Computed values

Q: What does HISS give for an O dangling bond (backed by one Si) with added OH near the interface of SiO2 on the polar faces of 4H-SiC (3.3 Å deep in amorphous SiO2 measured from interface 1, SiO2 on the (0001) Si face of 4H-SiC) (remark: one site in one model; shallow levels aren't counted; a lower structure may be missing)?
A: The equilibrium defect charge for any Fermi-level position in the band gap of 4H-SiC is 0.00 e.